Computed values

At the r2SCAN level, the (010) ZnGaAsS surface (space group Pmn2₁, No. 31) shows an E_surf of 0.48 J/m2.

According to r2SCAN, the (10-11) surface of Mn3Al10 (space group P63/mmc) has an E_surf of 1.46 J/m2.

According to r2SCAN, the (111) Ca₅Ga₂N₄ surface (space group Cmce, No. 64) has an E_surf of 0.93 J/m2.

According to r²SCAN+rVV10, the (101) Hg₂SiS₄ surface (space group I-42m, No. 121) has an E_surf of 0.27 J/m2.

According to r2SCAN, the (0001) NaCd₄As₃ surface (space group R-3m, No. 166) has an E_surf of 0.35 J/m2.

At the r2SCAN level, the (102) CdZn₃O₄ surface (space group I-42m, No. 121) shows an E_surf of 1.05 J/m2.

According to r2SCAN, the (110) Ti₄Rh₃ surface (space group I4/mmm, No. 139) has an E_surf of 1.86 J/m2.

According to r2SCAN, the (20-3) surface of Sc2Zr3N4 (space group C2/m) has an E_surf of 1.55 J/m2.

At the r2SCAN level, the (101) AgMg₂InTe₄ surface (space group I-42m, No. 121) shows an E_surf of 0.39 J/m2.

At the r2SCAN level, the (113) Zr₆ON₂ surface (space group Pnnm, No. 58) shows an E_surf of 1.83 J/m2.

According to r2SCAN, the (111) surface of Ti3Pt (space group Pm-3n) has an E_surf of 2.19 J/m2.

At the r2SCAN level, a (102) slab of umangite (Cu₃Se₂) shows an E_surf of 0.42 J/m2.